| crystal | space group | system | functional | remark | formation energy [eV] |
|---|---|---|---|---|---|
| Zr3GaC2 | P63/mmc | Zr_i (q = 0), 36-atom cell, from the pure elements | DFT (LDA) | doubtful: it includes the strain energy of another functional's geometry | -0.1 |
| MgRu2Sn2 | P4/mbm | V_Ru (q = 0), 30-atom cell, from the pure elements | PET-OMAD-S (machine-learned potential) | - | 0.3 |